Calculated properties

Within DFT-r2SCAN, V3MoC4 (space group P4/mmm, No. 123) is found to have a C44 of 190.6 GPa, a Poisson's ratio ν_H in the Hill approximation of 0.229, a longitudinal sound velocity v_l (polycrystalline) of 9.633 km/s, a S-wave velocity of the polycrystalline material of 5.711 km/s and a θ_D^el of 894.9 K. Within DFT-r2SCAN, L12 VRh3 is found to have a C44 of 211.5 GPa, a Poisson's ratio ν_H in the Hill approximation of 0.248, a longitudinal sound velocity v_l (polycrystalline) of 6.741 km/s, a S-wave velocity of the polycrystalline material of 3.901 km/s and a θ_D^el of 542.3 K. Within EAM (force field), CoNiAl2 (space group I4/mmm, No. 139) is found to have a C44 of 68.30 GPa, a Poisson's ratio ν_H in the Hill approximation of 0.392, a longitudinal sound velocity v_l (polycrystalline) of 5.334 km/s, a S-wave velocity of the polycrystalline material of 2.252 km/s and a θ_D^el of 320.9 K. Within PET-MAD-S 1.6 (machine-learned potential), Ba4AsTe2I (space group I4/mmm) is found to have a C44 of 11.09 GPa, a Poisson's ratio ν_H in the Hill approximation of 0.255, a longitudinal sound velocity v_l (polycrystalline) of 3.197 km/s, a S-wave velocity of the polycrystalline material of 1.834 km/s and a θ_D^el of 173.6 K. FePd6Ni (space group P4/mmm, No. 123) was studied in MACE-MPA-0 (machine-learned potential), where its C44 equals 100.1 GPa, its Poisson's ratio ν_H in the Hill approximation equals 0.317, its longitudinal sound velocity v_l (polycrystalline) equals 4.926 km/s, its S-wave velocity of the polycrystalline material equals 2.549 km/s and its θ_D^el equals 347.9 K. Within DFT (LDA), MgTiFe4 (space group F-43m) is found to have a C44 of 115.0 GPa, a maximum local spin moment of 1.344 μB, a magnetocrystalline anisotropy K per atom (K > 0 for an easy axis) of 0.000 meV per atom, a magnetocrystalline anisotropy constant K (K > 0 for an easy axis) of 0.000 MJ/m³, a M_orb for the most magnetic atomic species of 0.037 μB and a Poisson's ratio ν_H in the Hill approximation of 0.281. TaNbPd (space group P4/nmm) was studied in PET-OMat-S (machine-learned potential), where its C44 equals 49.95 GPa, its Poisson's ratio ν_H in the Hill approximation equals 0.369, its longitudinal sound velocity v_l (polycrystalline) equals 4.511 km/s, its S-wave velocity of the polycrystalline material equals 2.053 km/s and its θ_D^el equals 266.7 K. Pt2Ni3Ge4 (space group P3m1, No. 156) was studied in MACE-MPA-0 (machine-learned potential), where its C44 equals 45.51 GPa, its Poisson's ratio ν_H in the Hill approximation equals 0.356, its longitudinal sound velocity v_l (polycrystalline) equals 4.388 km/s, its S-wave velocity of the polycrystalline material equals 2.073 km/s and its θ_D^el equals 280.5 K. LiN3 (space group R-3m) was studied in MACE-MPA-0 (machine-learned potential) (remark: doubtful: the cell is unstable against strain in DFT), where its C44 equals 12.03 GPa, its Poisson's ratio ν_H in the Hill approximation equals 0.274, its longitudinal sound velocity v_l (polycrystalline) equals 5.923 km/s, its S-wave velocity of the polycrystalline material equals 3.306 km/s and its θ_D^el equals 476.4 K. Within MACE-MPA-0 (machine-learned potential), Lu2CN2O2 (space group P63/mmc, No. 194) (keeping the In2CN2O2 lattice) is found to have a C44 of 41.88 GPa and a Poisson's ratio ν_H in the Hill approximation of 0.349. Cd2SeO (space group P-4m2, No. 115) was studied in MACE-MPA-0 (machine-learned potential), where its C44 equals 16.37 GPa, its Poisson's ratio ν_H in the Hill approximation equals 0.401, its longitudinal sound velocity v_l (polycrystalline) equals 3.496 km/s, its S-wave velocity of the polycrystalline material equals 1.421 km/s and its θ_D^el equals 170.5 K. Within MACE-MPA-0 (machine-learned potential), TaNbN2 (space group P-3m1) is found to have a C44 of 143.5 GPa, a Poisson's ratio ν_H in the Hill approximation of 0.321, a longitudinal sound velocity v_l (polycrystalline) of 7.366 km/s, a S-wave velocity of the polycrystalline material of 3.780 km/s and a θ_D^el of 568.9 K. HgZn5S4Te2 (space group R3) was studied in PET-OMat-S (machine-learned potential), where its C44 equals 19.53 GPa, its Poisson's ratio ν_H in the Hill approximation equals 0.309, its longitudinal sound velocity v_l (polycrystalline) equals 4.083 km/s, its S-wave velocity of the polycrystalline material equals 2.147 km/s and its θ_D^el equals 247.0 K. Y3IrZn2 (space group P4/mmm, No. 123) was studied in MACE-MPA-0 (machine-learned potential), where its C44 equals 42.62 GPa, its Poisson's ratio ν_H in the Hill approximation equals 0.293, its longitudinal sound velocity v_l (polycrystalline) equals 4.052 km/s, its S-wave velocity of the polycrystalline material equals 2.193 km/s and its θ_D^el equals 260.4 K. Within PET-OMat-S (machine-learned potential), TiFeGa (space group I4mm, No. 107) is found to have a C44 of 65.85 GPa, a Poisson's ratio ν_H in the Hill approximation of 0.345, a longitudinal sound velocity v_l (polycrystalline) of 5.171 km/s, a S-wave velocity of the polycrystalline material of 2.516 km/s and a θ_D^el of 350.4 K. Within PET-OMat-S (machine-learned potential), MnCu4In3 (space group P3m1, No. 156) is found to have a C44 of 10.74 GPa, a Poisson's ratio ν_H in the Hill approximation of 0.408, a longitudinal sound velocity v_l (polycrystalline) of 3.362 km/s, a S-wave velocity of the polycrystalline material of 1.327 km/s and a θ_D^el of 173.1 K. Within optB88-vdW, TaRu3 (space group Pm-3m, No. 221) is found to have a C44 of 174.1 GPa, a Poisson's ratio ν_H in the Hill approximation of 0.303, a longitudinal sound velocity v_l (polycrystalline) of 5.835 km/s, a S-wave velocity of the polycrystalline material of 3.101 km/s and a θ_D^el of 419.3 K. Pt3AgSi6 (space group R-3m) was studied in MACE-MPA-0 (machine-learned potential), where its C44 equals 7.50 GPa, its Poisson's ratio ν_H in the Hill approximation equals 0.437, its longitudinal sound velocity v_l (polycrystalline) equals 3.959 km/s, its S-wave velocity of the polycrystalline material equals 1.321 km/s and its θ_D^el equals 174.6 K. Within PET-OMat-S (machine-learned potential), LiMn2Rh3 (space group P4/mmm, No. 123) is found to have a C44 of 80.37 GPa, a Poisson's ratio ν_H in the Hill approximation of 0.301, a longitudinal sound velocity v_l (polycrystalline) of 5.086 km/s, a S-wave velocity of the polycrystalline material of 2.715 km/s and a θ_D^el of 382.0 K. Zr4VC3N2 (space group R-3m, No. 166) was studied in PET-OMAD-S (machine-learned potential), where its C44 equals 185.9 GPa, its Poisson's ratio ν_H in the Hill approximation equals 0.227, its longitudinal sound velocity v_l (polycrystalline) equals 8.142 km/s, its S-wave velocity of the polycrystalline material equals 4.837 km/s and its θ_D^el equals 706.3 K. Within MACE-MPA-0 (machine-learned potential), CoAuCuIn3 (space group P-3m1) is found to have a C44 of 30.12 GPa, a Poisson's ratio ν_H in the Hill approximation of 0.371, a longitudinal sound velocity v_l (polycrystalline) of 3.342 km/s, a S-wave velocity of the polycrystalline material of 1.512 km/s and a θ_D^el of 186.7 K. PdPtZnTe6 (space group P312, No. 149) was studied in MACE-MPA-0 (machine-learned potential), where its C44 equals 11.26 GPa, its Poisson's ratio ν_H in the Hill approximation equals 0.355, its longitudinal sound velocity v_l (polycrystalline) equals 2.934 km/s, its S-wave velocity of the polycrystalline material equals 1.392 km/s and its θ_D^el equals 157.4 K. Nb8Re (space group I4/mmm) was studied in GFN1-xTB (tight binding), where its C44 equals 53.23 GPa, its Poisson's ratio ν_H in the Hill approximation equals 0.307, its longitudinal sound velocity v_l (polycrystalline) equals 4.143 km/s, its S-wave velocity of the polycrystalline material equals 2.186 km/s and its θ_D^el equals 275.3 K. Within PET-OMAD-S (machine-learned potential), WAl2Mo2C5 (space group R3m, No. 160) is found to have a C44 of 75.49 GPa, a Poisson's ratio ν_H in the Hill approximation of 0.334, a longitudinal sound velocity v_l (polycrystalline) of 6.916 km/s, a S-wave velocity of the polycrystalline material of 3.452 km/s and a θ_D^el of 535.5 K.